CrFe₁₄Co (Cmmm, #65) by DFT-r2SCAN => ρ × λ (worst axis) 12.7 ×10⁻¹⁶ Ω m², spin polarization of the current 44 %
ordered Zr₂Sn₀.₅Si₀.₅ (P4/mcc, #124) by DFT-r2SCAN => ρ × λ (worst axis) 33.1 ×10⁻¹⁶ Ω m²
Hf₄NiSi (P4/mcc, #124) by DFT-r2SCAN => ρ × λ (worst axis) 28.1 ×10⁻¹⁶ Ω m², spin polarization of the current 5 %
Ca₂Co (I4/mmm, #139) by DFT-r2SCAN => ρ × λ (worst axis) 154 ×10⁻¹⁶ Ω m²